TASK gives interstitial Si near the interface of SiO2 on Si(001) (model 3) (2.3 Å into the amorphous SiO2 from interface 1, bonded to 2 O + 2 Si at charge +2, bonded to 3 Si at charge -2) (remark: one site in one model; one charge is only metastable; includes a wider rearrangement of the stack; the defect moves or rebonds away from this site; its depth differs with its charge; the same calculation in HSE06 missed its lab check) a thermodynamic charge-state transition energy (+2/+1) from the top of the silicon valence band of -0.19 eV.
DFT (r2SCAN) gives an O vacancy in a stack of monoclinic HfO2(001) sandwiched between Ti3AlC(001) electrodes (9.3 Å from the electrode's outer plane at interface 2, in the monoclinic HfO2, at a site bonded to 4 Hf, 7.5×10¹³ per cm²) (remark: one site in one model; not checked against measurements) a defect formation energy at the electrode Fermi level, referenced to O2 molecules of 6.78 eV, an E_scav(O), this site → interstitial in the electrode interior (negative = exothermic) of 2.62 eV, a scavenging energy for moving this site's O into an existing C vacancy in the electrode (negative = favourable) of 1.16 eV and an energy cost of taking O from this site to the nearer interface (negative = energy gain) of 1.39 eV.
rev-vdW-DF2//r2SCAN+rVV10 predicts that XeF2 on bare hex-La2O3(0001) (coverage 0.83 per nm², reacted: split into Xe (on La) and 2 × F (on La), 2 Xe-F bonds opened) (remark: not checked against measurements; other products may be lower) has a reactive adsorption energy relative to the gas-phase molecule (negative = exothermic) of -3.92 eV.
HSE06 on r2SCAN geometries gives an O atom (bonded to 2 In and 1 Ga; 2.32 Å from the defect) at interstitial H (charge +1; as a hydroxyl; nearest metals In at 2.3 Å, In at 2.5 Å, In at 2.6 Å, Zn at 2.7 Å and In at 2.8 Å) in amorphous In-Ga-Zn oxide (In:Ga:Zn = 3:2:1) (remark: such values missed their lab check; a learned potential made the glass) a C_Q(¹⁷O) of 5.77 MHz.
r2SCAN+rVV10 gives a single Co atom adsorbed on Ru(0001) at a biaxial strain of −1.5% a nearest-neighbour distance to Ru at the saddle point for the most facile hop of 2.38 Å, a saddle-point height over the outermost atom of the clean surface, lowest-energy hopping path of 1.94 Å, a Bader charge at the transition state of the lowest-barrier hop of 0.25 e and an unsigned Hirshfeld spin moment of the adatom in the transition state for the easiest hop of 2.20 Bohr magnetons.
hybrid DFT (HSE06) gives barium substituting for hafnium in m-HfO2 (charge -1, spin 1/2, about C1 symmetry, nucleus: Ba with 8 O at 2.38 to 3.27 Å, part of the defect, 4.43 Å from the atom with the most spin) (remark: this charge is never the stable one) a quadrupole coupling constant eQV_zz/h of ¹³⁷Ba of -118 MHz, an EFG asymmetry (V_xx − V_yy)/V_zz of 0.74, a spin density integrated over the atom's Voronoi cell of 0.023 electrons, a spin-up minus spin-down s occupation in the atom's PAW sphere of 0.002 electrons, a p-orbital spin population in the atom's PAW sphere of 0.016 electrons and an integrated d spin density inside the atomic PAW sphere of 0.008 electrons.
HSE06 on r2SCAN geometries gives an extra Ge atom in organosilicate glass (SiCOH) with one methyl group to each Si (charge 0, mean over cells' lowest sites) (remark: not checked against measurements; the glass is a bond-switching model) an E_sol (ref. free Ge atom) of -1.68 eV.
DFT (r2SCAN) predicts that Hf at the Σ11 (113)[1-10] symmetric tilt grain boundary in fcc Ir (one solute atom per 0.86 nm²) (remark: not checked against measurements) has a ΔE_seg,FS from substitutional bulk Ir, solute in as-cleaved position, negative if bound of -0.26 eV.
r2SCAN ΔSCF on r2SCAN+rVV10 geometries gives a surface F atom (bonded to Si, and to Zr of the adsorbate; 0.5 Å below the adsorbate-free surface's top heavy atom) beside intact adsorbed ZrCl4 on SiO2 (amorphous, 4.1 surface F per nm²) (coverage 0.69 per nm²) (remark: its lab check passed, but had no case like this; one small patch, and a learned potential made the glass; the surface is metastable, as it has a lower form) a F 1s binding energy (referenced to the vacuum level of the adsorbate-free surface, calibrated to one measured line) of 693.85 eV.
PBE0-D3(BJ) on r2SCAN+rVV10 geometries gives the reaction Si-O + HBr → Si-Br + H-O of one molecule with one Si-O bond in amorphous MgSiO3 (mean over 3 typical bonds) (remark: the same calculation in r2SCAN+rVV10 missed its lab check on reaction energies; a learned potential made the glass; the search is unsure in glasses with a metal; many such bonds gave no path; at some sites the attacked bond doesn't fully break; at some sites it includes a lasting rearrangement of the glass) a Δ_rE relative to the infinitely separated molecule and glass, negative if exoergic of 1.13 eV.
LAK on r2SCAN geometries predicts that an O atom (bonded to 3 Ga; 3.29 Å from the defect) at interstitial H (charge -1; as H on metal; nearest metals Ga at 1.6 Å, Ga at 1.9 Å, Ga at 2.9 Å, Ga at 3.0 Å and Ga at 3.4 Å) in amorphous Ga2O3 (remark: such values missed their lab check; a learned potential made the glass; usually not the lowest form at this charge; includes a lasting rearrangement of the glass) has a C_Q(¹⁷O) of 5.22 MHz.
DFT (r2SCAN) gives N in place of O in a stack of (001) monoclinic HfO2 between (111) TiN electrodes (8.4 Å from the electrode's outer plane at interface 1, in the monoclinic HfO2, at a site bonded to 3 Hf, 6.3×10¹³ per cm²) (remark: one site in one model; not checked against measurements) a formation energy at the Fermi energy of the electrode, using N2 and O2 molecules as chemical potential references of 3.12 eV.
RPBE-D3//r2SCAN+rVV10 gives acetylacetone (enol) adsorbed on GaN(10-10), with one NH2 on each top Ga and one H on each top N (coverage 1.01 per nm², intact) (remark: not checked against measurements; at best metastable, as a reacted form is lower in r2SCAN+rVV10) a binding energy to the surface (negative if bound) of -0.52 eV.
PBEsol ΔSCF on HSE06 geometries predicts that a Si atom (bonded to 3 Si at 2.32 to 2.37 Å and 1 Ge at 2.41 Å; 3.9 Å from the defect's centre; 6.3 Å into the Si0.75Ge0.25 from the interface) at a Ge vacancy (charge -2; 6.3 Å into the Si0.75Ge0.25 from the interface) in a stack of SiO2 on Si0.75Ge0.25(001) strained to Si (remark: atoms' shifts narrowly missed their lab check; one small model of the interface; the alloy is an ordered stand-in; the frozen core made Si's shifts 12% too large in test molecules) has a Si 2p core-level shift relative to the same atom in the defect-free structure of -0.71 eV, a Si 2p core-level shift in the initial-state approximation, with respect to the same atom in the absence of the defect of -0.68 eV and a final-state component of the Si 2p CLS vs. the same atom in the defect-free cell of -0.03 eV.
DFT (PBEsol) predicts that magnesium cluster (n = 6) on a monolayer MoTe2 support (unreacted with the surface) (remark: the same calculation in r2SCAN+rVV10 missed its lab check) has a heaped or upright form energy, taken relative to the flat-lying form of 0.09 eV.
DD-RSH-CAM predicts that the chromium interstitial in Zn3MgSe4 [P-43m] (an ordered alloy) (remark: a lower state may be missing; this method missed its lab check on levels) has a zero-phonon transition energy for electron capture by the q = +2 defect of 1.88 eV, a structural relaxation energy after a defect of charge +2 captures an electron of 0.50 eV, a peak emission energy E_em for electron capture at charge +2 (if radiative) of 1.38 eV and a luminescence band width at 300 K for capture of an electron by the defect with charge +2 of 0.39 eV.
r2SCAN+rVV10 predicts that the initially bare monoclinic WO3 (001) surface at a HBr coverage of 1.8 nm⁻² (1.08 nm² cell) has a mean Bader charge before modification of surface O bonded to 2 H of the added atoms of -0.79 e and a mean Bader charge of surface O bonded to 2 added H, after modification of -1.22 e.
DFT (r2SCAN) gives Ru substituted for Mo at the coincidence heterointerface between (110)-oriented tetragonal MoSi2 and (0001)-oriented β-Si3N4 (one solute atom per 0.53 nm², matched at 3:1 surface cells, rotated by 29.9°, Si3N4 strained by 3.1% and 2.8%) (remark: this method missed its lab check; an idealized interface, with no sites tried inside the Si3N4; the fracture surfaces are metastable; includes a transfer of charge that parted faces wouldn't have) a Rice-Wang change in work of separation per solute atom, solute on the Si3N4 fracture surface (negative if embrittling) of 5.06 eV and a shift in the work of separation per unit interface area due to segregation, for cleavage leaving the solute on Si3N4 of 1.53 J/m^2.
DFT (r2SCAN) gives an O atom (bonded to 3 In; 2.77 Å from the defect) at interstitial H (charge -1; as a hydroxyl; nearest metals In at 2.5 Å, In at 2.7 Å, In at 2.9 Å, In at 2.9 Å and In at 3.1 Å) in a-In2O3 (remark: such values missed their lab check; a learned potential made the glass; the structure isn't a minimum in HSE06; it may ionize in a larger cell; metals trap two of the electrons, and in HSE06 such forms are almost never as stable as charge +1) a C_Q(¹⁷O) of 5.34 MHz and an electric-field-gradient (EFG) asymmetry η of 0.23.
B2GP-PLYP-D3(BJ)//ωB97X-D3(BJ) gives the gas-phase ion-pair formation e⁻ + Co(SiH3)(CO)4 → Co(SiH3)(CO)3⁻ (rearranged) + CO⁺ + e⁻ (remark: not checked against measurements; the double hybrid and the other functionals disagree; spin-contaminated) a thermochemical reaction threshold ΔE(0 K) of 15.46 eV.
rev-vdW-DF2 gives the reaction SiH3CH3* → SiH2CH3* + H* on Ni/Si-terminated NiSi(111) precovered with 8.6 CO per nm² (1.16 nm² cell) (remark: the surface itself rearranges) a Si–H distance in the transition state, breaking bond of 1.91 Å, an imaginary frequency of the transition state (magnitude, rigid slab) of 170 cm⁻¹, a net adsorbate charge at the transition state from Bader analysis of -0.24 e and a zero-point energy correction to the forward activation energy of -0.07 eV.
r2SCAN on r2SCAN+rVV10 geometries gives a surface Ti atom (bonded to 4 O and Cl, and to F of the adsorbate; 2.6 Å below the adsorbate-free surface's top heavy atom) beside reacted F2 (split into 2 × F (on Ti)) on chlorinated rutile TiO2(110), with 2.6 terminal Cl and 2.6 bridging Cl per nm² (coverage 0.87 per nm²) (remark: other products may be lower) a ground-state partial charge on Ti from Bader analysis of 2.30 e.
hybrid DFT (HSE06) gives copper substituting for indium in cubic InP [F-43m] (with the pure elements as reservoirs) (remark: not checked against measurements) a ΔH_f (E_F = E_VBM + E_g/2) of 1.99 eV, a ground-state defect charge for E_F − E_V = E_g/2 of -2 e, a ΔE_f(q = -1) with the Fermi energy at the VBM of 2.73 eV and a ΔE_f(q = -2) with the Fermi energy at the VBM of 3.41 eV.
PBEsol on r2SCAN geometries gives rhodium substituting for molybdenum in MoN [Pnma] (remark: not checked against measurements; the perfect host can distort, which makes this less sure) a dissolution energy of Rh with elemental bulk Rh and Mo as reference states of 2.38 eV.
r2SCAN+rVV10 gives a bilayer of BiTeCl (Te-Bi-Cl from the bottom) in AbC BcA stacking (sites lettered from the bottom, anions in capitals) (remark: not checked against measurements) a stacking energy relative to AbC AbC of 0.54 meV per unit cell, a change in electrostatic potential from the bottom vacuum to the top vacuum of -1873.6 mV and a net electron gain of the top layer from the bottom layer of -2.66 ×10¹² cm⁻².
DFT (r2SCAN) predicts that a suspended (110)-oriented film, 4.94 nm in thickness, of W [Im-3m] (22 atomic layers, 300 K, current along [1-1-1], by projection on atomic spheres) has a fraction of the ballistic conductance carried by layer 1 from the top of 8.6 %, a fraction of the ballistic conductance carried by layer 2 from the top of 4.1 %, a fraction of the ballistic conductance carried by layer 3 from the top of 4.4 %, a fraction of the ballistic conductance carried by layer 4 from the top of 4.0 %, a fraction of the ballistic conductance carried by layer 5 from the top of 4.0 % and a fraction of the ballistic conductance carried by layer 6 from the top of 4.0 %.
DFT (PBEsol) gives the band of the antisymmetric C-H stretch of CH3 bonded to O (mixed with the symmetric C-H stretch of CH3 bonded to C; 2 modes per cell) at the reacting site after the step Si-H* + Hf(MeCp)2Me(OMe) → Si-Hf(MeCp)2(OMe)* + CH4 on Si(100)-(2×1), with one H on each dimer atom (1.2 nm² cell) (remark: the product may have lower forms) a d_avg of the bonds involved in the stretching mode of 1.109 Å.
DFT (r2SCAN) gives a Zn atom (bonded to 4 O; 3.58 Å from the defect) at interstitial H (charge -1; as H on metal; nearest metals Zn at 1.7 Å, In at 1.9 Å, In at 2.8 Å, Zn at 2.8 Å and Zn at 2.9 Å) in amorphous indium-zinc oxide (1:5 In:Zn) (remark: such values missed their lab check; a learned potential made the glass; usually not the lowest form at this charge) a ⁶⁷Zn NMR quadrupolar coupling parameter C_Q of 12.6 MHz and an electric-field-gradient (EFG) asymmetry η of 0.68.
binary-encounter-Bethe (BEB) theory on G0W0 levels//ωB97X-D3(BJ) predicts that gaseous CrCp(OH) (name: (cyclopentadienyl)(hydroxo)chromium) (remark: not checked against measurements) has a 8 eV total electron ionisation (EI) cross-section of 0.0537 Å², a 10 eV total electron ionisation (EI) cross-section of 0.468 Å², a 12 eV total electron ionisation (EI) cross-section of 1.44 Å², a 15 eV total electron ionisation (EI) cross-section of 3.36 Å², a 20 eV total electron ionisation (EI) cross-section of 7.04 Å² and a 30 eV total electron ionisation (EI) cross-section of 12.4 Å².
hybrid DFT (HSE06) gives Cu on Mg's site in MgO [Fm-3m] (charge 0, spin 1/2, about D4h symmetry) a combined contribution of all copper atoms to the net spin magnetisation of 0.77 electrons, a combined contribution of all magnesium atoms to the net spin magnetisation of 0.01 electrons and a combined contribution of all oxygen atoms to the net spin magnetisation of 0.23 electrons.
HSE06 on r2SCAN geometries gives cubic SrTiO3 (Pm-3m) with Nb on 12.5% of the Ti sites (2.1×10²¹ cm⁻³) (periodic array of neutral dopants, at the undoped r2SCAN lattice, no spin-orbit coupling) (remark: this method missed its lab check; forms that distort the whole host were lower) a calculated change in the gap between the host-like VBM and CBM on doping of 0.054 eV.
hybrid DFT (HSE06) predicts that a germanium–hafnium defect pair (Ge_Si–Hf_Si) in β-Si3N4 [P6_3/m] (charge -1, spin 1/2, about C1 symmetry, nucleus: Si with 4 N at 1.68 to 1.78 Å, 2.89 Å from the atom with the most spin, the lower in isotropic coupling's size of 2 such) (remark: this charge is never the stable one; the isotropic part lacks core polarization) has an isotropic HFCC of ²⁹Si of 1.47 MHz and an anisotropic HF interaction constant b for ²⁹Si (defined by A∥ = a + 2b) of -6.47 MHz.